Calculated properties

Compound  System  Functional  Remark  Result
Mo (110), bare  reaction [C6H5N]H* + MoOF4 → [C6H5N]MoOF3* + HF at a full inhibitor layer of aniline (bound by aniline → C6H6N* + ½ H2; 2.6 per nm²), cell footprint 1.54 nm²  r2SCAN+rVV10  not checked against measurements; the adsorbed precursor is ionized, so this holds only at about one per cell  activation energy Ea referenced to the adsorbed state 1.89 eV
SiH3(NMe2) adsorbed on Ge(100)-(2×1), with one OH and one H on each dimer, and every OH on the same side of the row  non-dissociative adsorption, θ = 0.78 nm⁻²  RPBE-D3//r2SCAN+rVV10  not checked against measurements; at best metastable, as a reacted form is lower in r2SCAN+rVV10  adsorption energy, defined as E(adsorbate/surface) − E(surface) − E(free adsorbate) -0.52 eV
gaseous RhCl2Br⁺  quartet, cation of: bromodichlororhodium  ωB97X-D3(BJ)  a ground state's spin is unsure  zero-point energy EZP 0.097 eV
the 180° domain wall on (10-10) in wurtzite AlP  the zigzag inversion boundary IDB*, at -3% biaxial strain across the polar axis  r2SCAN  not checked against measurements  domain wall energy per unit area 243.3 mJ/m²; Peierls energy barrier for one-step translation of the whole domain wall 539.7 mJ/m²; ΔP across the domain wall 197.1 μC/cm2